DFT results

pristine TiN(100) against an amorphous SiO2 surface carrying 4.1 OH groups per nm², initial uptake of bis(tert-butylimido)bis(dimethylamido)molybdenum after the inhibitor (dimethylamino)trimethylsilane (100 Pa; a layer with a one-molecule gap in each cell wherever it stays), precursor at 10 Pa; transition-state theory on r2SCAN+rVV10 (no better than guessing on published processes) (remark: this method missed its lab check on sticking probabilities; first steps on ideal surfaces, not a film's selectivity; one patch of a glass that a learned potential made; the slab has a lower form; this approach missed its lab check on selectivity; uptake on SiO2 is rough; uptake on TiN(100) may be too high); log10(rate on TiN(100) / rate on SiO2) at 150 °C 2.8; log10(rate on TiN(100) / rate on SiO2) at 250 °C 3.9